Calculated properties

Within r2SCAN+rVV10, K3S3Ti in C2/m, No. 12 is found to have a theoretical density of 2.20 g/cm^3, a decomposition energy (negative if stable) of 6 meV atom⁻¹ and a crystal binding energy relative to isolated atoms of 3.93 eV atom⁻¹.
Within r2SCAN, La4O12Ti3 in R-3, No. 148 is found to have a theoretical density of 6.32 g/cm^3, a decomposition energy (negative if stable) of 9 meV atom⁻¹ and a crystal binding energy relative to isolated atoms of 7.01 eV atom⁻¹.
Within r2SCAN, FeRhS4 in P21/c, No. 14 is found to have a theoretical density of 5.54 g/cm^3, a decomposition energy (negative if stable) of 64 meV atom⁻¹, a crystal binding energy relative to isolated atoms of 4.13 eV atom⁻¹ and a DOS at the Fermi level of 0.46 per eV per atom.
Ba2Lu2O5 in Ima2, No. 46 was studied in r2SCAN, where its theoretical density equals 7.31 g/cm^3, its decomposition energy (negative if stable) equals 36 meV atom⁻¹ and its crystal binding energy relative to isolated atoms equals 6.36 eV atom⁻¹.
Within r2SCAN+D4, Hf3Se2 in I4/mmm is found to have a theoretical density of 10.73 g/cm^3 and a DOS at the Fermi level of 0.29 per eV per atom.
Experiment gives Bi2Pb2Te5 (Pb2Bi2Se5 type, P-3m1) a density of 8.1 g/cm³ (film, from lattice parameters, electron diffraction). Within r2SCAN+rVV10, Bi2Pb2Te5 in P-3m1, No. 164 is found to have a theoretical density of 7.70 g/cm^3, a decomposition energy (negative if stable) of 68 meV atom⁻¹, a crystal binding energy relative to isolated atoms of 2.95 eV atom⁻¹ and a DOS at the Fermi level of 0.07 per eV per atom.
Within r2SCAN, Ga3Rh2Sr in Cmcm, No. 63 is found to have a theoretical density of 7.45 g/cm^3, a decomposition energy (negative if stable) of -24 meV atom⁻¹, a crystal binding energy relative to isolated atoms of 4.26 eV atom⁻¹ and a DOS at the Fermi level of 0.36 per eV per atom.
Within r2SCAN, ordered In1.75Ga0.25O3 in C2/c, No. 15 is found to have a theoretical density of 6.98 g/cm^3, a decomposition energy (negative if stable) of 19 meV atom⁻¹ and a crystal binding energy relative to isolated atoms of 4.55 eV atom⁻¹.
SiVZr in P4/nmm, No. 129 was studied in r2SCAN+D4, where its theoretical density equals 5.81 g/cm^3, its decomposition energy (negative if stable) equals -64 meV atom⁻¹ and its DOS at the Fermi level equals 0.42 per eV per atom.
Ti5Te4 in I4/m was studied in PBEsol, where its theoretical density equals 6.70 g/cm^3, its decomposition energy (negative if stable) equals -76 meV atom⁻¹ and its DOS at the Fermi level equals 0.75 per eV per atom.
In the lab, GaP (F-43m) shows a density of 4.1297 g/cm³ (single crystal, 300 K) and a cohesive energy of 3.56 eV per atom (bulk 3D crystal). Within r2SCAN, wurtzite GaP is found to have a theoretical density of 4.13 g/cm^3, a decomposition energy (negative if stable) of 10 meV atom⁻¹ and a crystal binding energy relative to isolated atoms of 3.63 eV atom⁻¹.
CGaHf2 in P63/mmc, No. 194 was studied in r2SCAN, where its theoretical density equals 11.24 g/cm^3, its decomposition energy (negative if stable) equals 20 meV atom⁻¹, its crystal binding energy relative to isolated atoms equals 6.69 eV atom⁻¹ and its DOS at the Fermi level equals 0.25 per eV per atom.
BaO6V2 in C222, No. 21 was studied in r2SCAN, where its theoretical density equals 3.92 g/cm^3, its decomposition energy (negative if stable) equals -14 meV atom⁻¹ and its crystal binding energy relative to isolated atoms equals 6.00 eV atom⁻¹.
AsNdOZn in P4/nmm, No. 129 was studied in r2SCAN, where its theoretical density equals 6.78 g/cm^3 and its decomposition energy (negative if stable) equals -92 meV atom⁻¹.
Dy2O5V in Pnma, No. 62 was studied in r2SCAN+U, where its theoretical density equals 7.18 g/cm^3 and its decomposition energy (negative if stable) equals -5 meV atom⁻¹.
Ba4O6Pd in R-3c, No. 167 was studied in r2SCAN, where its theoretical density equals 6.51 g/cm^3, its decomposition energy (negative if stable) equals -12 meV atom⁻¹ and its crystal binding energy relative to isolated atoms equals 4.98 eV atom⁻¹.
Ti3GeO8 in C222 was studied in r2SCAN+U+rVV10, where its theoretical density equals 4.27 g/cm^3 and its decomposition energy (negative if stable) equals 40 meV atom⁻¹.
Al2Li3Zn in I41/amd, No. 141 was studied in r2SCAN, where its theoretical density equals 2.57 g/cm^3, its decomposition energy (negative if stable) equals -4 meV atom⁻¹, its crystal binding energy relative to isolated atoms equals 2.47 eV atom⁻¹ and its DOS at the Fermi level equals 0.20 per eV per atom.
In experiments on AlLa (Cmcm), the density is 5.145 g/cm³ (X-ray density). Within r2SCAN, AlLa in Cmcm, No. 63 is found to have a theoretical density of 5.19 g/cm^3, a decomposition energy (negative if stable) of -20 meV atom⁻¹, a crystal binding energy relative to isolated atoms of 4.23 eV atom⁻¹ and a DOS at the Fermi level of 0.35 per eV per atom.
Within r2SCAN, CaSi2O5 in P-1 is found to have a theoretical density of 3.55 g/cm^3, a decomposition energy (negative if stable) of 62 meV atom⁻¹ and a crystal binding energy relative to isolated atoms of 6.32 eV atom⁻¹.
Within r2SCAN, arsenopyrite-type IrN2 is found to have a theoretical density of 13.31 g/cm^3, a decomposition energy (negative if stable) of 323 meV atom⁻¹ and a crystal binding energy relative to isolated atoms of 5.26 eV atom⁻¹.
Within r2SCAN, Al2MnSi in P42/mnm, No. 136 is found to have a theoretical density of 3.76 g/cm^3, a decomposition energy (negative if stable) of 88 meV atom⁻¹ and a crystal binding energy relative to isolated atoms of 3.93 eV atom⁻¹.
HoCo2Ge2 in I4/mmm was studied in r2SCAN, where its theoretical density equals 9.10 g/cm^3, its decomposition energy (negative if stable) equals -65 meV atom⁻¹ and its DOS at the Fermi level equals 0.48 per eV per atom.
As measured, CaO4Se (tetragonal, I41/a) has a density of 3.93 g/cm³. Within r2SCAN+rVV10, monazite-type CaO4Se is found to have a theoretical density of 3.94 g/cm^3, a decomposition energy (negative if stable) of 14 meV atom⁻¹ and a crystal binding energy relative to isolated atoms of 4.58 eV atom⁻¹.